Computed values

We ran EAM (force field) on a (110) slab of CoTi₄Zr (P4/mmm, No. 123) (8.4 Å thick) and found that its surface formation energy is 1.50 J m⁻².

We ran r2SCAN meta-GGA on the (11-20) surface of Sc4PtCu2Al (R-3m) (4.6 Å film) and found that its surface formation energy is 1.35 J m⁻².

We ran WC on the (100) surface of NiAgCu2 (I4/mmm) (9.3 Å film) (remark: doubtful: it includes the strain energy of another functional's geometry) and found that its surface formation energy is 1.89 J m⁻².

When the (311) surface of ScRh3 (Pm-3m) (7.0 Å film) is calculated with HSE06 hybrid DFT (remark: doubtful: it includes the strain energy of another functional's geometry), the surface formation energy is 2.29 J m⁻².

When a (110) slab of Cu₄As (I4/m, No. 87) (12.3 Å thick) is calculated with DFT-LDA (remark: doubtful: it includes the strain energy of another functional's geometry), the surface formation energy is 1.64 J m⁻².

We ran DFT (PBEsol) on the (110) surface of Hf2NbGa (P4/mmm) (7.3 Å film) and found that its surface formation energy is 1.95 J m⁻².

We ran r2SCAN+D3(BJ) on a (111) slab of vanadium metal (Im3̄m, No. 229) (3.4 Å thick) and found that its surface formation energy is 3.20 J m⁻². Experimentally, V (bcc, Im-3m) has a mean surface energy of 2.5 J/m².

When a (001) slab of NiNbB₂ (Pnma, No. 62) (12.2 Å thick) is calculated with HSE12 (remark: doubtful: it includes the strain energy of another functional's geometry), the surface formation energy is 3.25 J m⁻².

When a (100) slab of PtBaSi₃ (I4mm, No. 107) (8.8 Å thick) is calculated with r2SCAN meta-GGA, the surface formation energy is 0.86 J m⁻².

When a (001) slab of Nb₂Ti₅ (C2/c, No. 15) (10.7 Å thick) is calculated with MACE-MPA-0 (machine-learned potential) (remark: doubtful: the cells may differ in a second way, such as a distortion that only some of them made, so their differences needn't come from the stated change), the surface formation energy is 1.93 J m⁻².

We ran HSE06 hybrid DFT on a (110) slab of ZnCoRuTa (F4̄3m, No. 216) (4.2 Å thick) (remark: doubtful: it includes the strain energy of another functional's geometry) and found that its surface formation energy is 2.63 J m⁻².

We ran r2SCAN meta-GGA on the (110) surface of MgLa2Y (P4mm) (7.8 Å film) and found that its surface formation energy is 0.83 J m⁻².

When a (311) slab of L12 Pd₃Ti (5.8 Å thick) is calculated with r2SCAN meta-GGA, the surface formation energy is 2.04 J m⁻².

When a (0001) slab of scandium sesquitelluride (R3̄c, No. 167) (9.9 Å thick) is calculated with DFT-LDA (remark: doubtful: it includes the strain energy of another functional's geometry), the surface formation energy is 0.12 J m⁻².

We ran r2SCAN+SOC on a (001) slab of Sc₃GeS₂ (Immm, No. 71) (22.3 Å thick) (remark: doubtful: it includes the strain energy of another functional's geometry) and found that its surface formation energy is 1.14 J m⁻².

When a (100) slab of VTi₂O₄ (Fdd2, No. 43) (7.1 Å thick) is calculated with SevenNet-l3i5 (machine-learned potential), the surface formation energy is 1.12 J m⁻².

We ran r2SCAN meta-GGA on a (100) slab of ZnHg₂Cd₂Te₅ (I4̄m2, No. 119) (4.5 Å thick) and found that its surface formation energy is 0.19 J m⁻².

When a (0001) slab of AuNi₃Sb₈ (R3̄, No. 148) (10.9 Å thick) is calculated with r2SCAN meta-GGA, the surface formation energy is 1.06 J m⁻².

When a (110) slab of AgNbHf₂ (P4/mmm, No. 123) (9.5 Å thick) is calculated with r2SCAN meta-GGA, the surface formation energy is 1.91 J m⁻².

We ran r2SCAN+rVV10 on the (11-20) surface of BaNi2Si (P63/mmc) (10.0 Å film) and found that its surface formation energy is 1.24 J m⁻².

We ran r2SCAN meta-GGA on a (112̄0) slab of SrHOI (P6₃mc, No. 186) (6.3 Å thick) and found that its surface formation energy is 0.34 J m⁻².

We ran TM on a (100) slab of Al₂Zn₂Sr (I4/mmm, No. 139) (8.4 Å thick) (remark: doubtful: it includes the strain energy of another functional's geometry) and found that its surface formation energy is 1.20 J m⁻².

When a (110) slab of GaZr₂Y (Cmcm, No. 63) (8.3 Å thick) is calculated with rMS-RPBEl (remark: doubtful: it includes the strain energy of another functional's geometry), the surface formation energy is 1.50 J m⁻².

We ran PET-OMat-S (machine-learned potential) on the (110) surface of AuCu4 (I4/m) (16.5 Å film) and found that its surface formation energy is 1.53 J m⁻². Measurements on Cu0.8Au0.2 (alloy) find a mean surface energy of 1.16 J/m² (1123 K).

We ran HSE06 hybrid DFT on the (110) surface of Mo3GeSi5 (Imm2) (12.2 Å film) (remark: doubtful: it includes the strain energy of another functional's geometry) and found that its surface formation energy is 2.70 J m⁻².

We ran OFR2 on the (010) surface of GaO (Immm) (9.9 Å film) (remark: doubtful: it includes the strain energy of another functional's geometry) and found that its surface formation energy is 0.61 J m⁻².

When a (100) slab of CoZrSi (Pnma, No. 62) (12.8 Å thick) is calculated with DFT (PBEsol), the surface formation energy is 2.56 J m⁻².

We ran HSE06 hybrid DFT on a (110) slab of MnP-type zirconium monotelluride (6.7 Å thick) (remark: doubtful: it includes the strain energy of another functional's geometry) and found that its surface formation energy is 1.03 J m⁻².

When a (100) slab of NiCs₂H₄ (I4/mmm, No. 139) (9.1 Å thick) is calculated with MS0 (remark: doubtful: it includes the strain energy of another functional's geometry), the surface formation energy is 0.21 J m⁻².

We ran SevenNet-l3i5 (machine-learned potential) on a (010) slab of Zn₄CdTe₅ (Cm, No. 8) (4.3 Å thick) and found that its surface formation energy is 0.15 J m⁻².

We ran PET-MAD-S 1.6 (machine-learned potential) on a (100) slab of ZnPtHf (Cmcm, No. 63) (6.5 Å thick) and found that its surface formation energy is 2.05 J m⁻².

We ran DFT (PBEsol) on a (100) slab of RhLaPF (P4/nmm, No. 129) (7.8 Å thick) and found that its surface formation energy is 1.19 J m⁻².